DFT results

DFT-PBEsol run on SnGeSi4O12 (space group C2) (remark: doubtful: the cell and its end members may not have kept one structure) finished: energy of mixing from GeSi2O6 and SnSi2O6 in the C2 structure = 2.036 meV/atom